| Compound | Symmetry | Method | Remark | Result |
|---|---|---|---|---|
| SmBiW$_{2}$O$_{9}$ | Pnma, no. 62 | PBE0 | 4f levels left out | theoretical band gap 5.12 eV |
| D03-ordered triiron aluminide | - | LAK | - | V/N 12.9 Å³ per atom |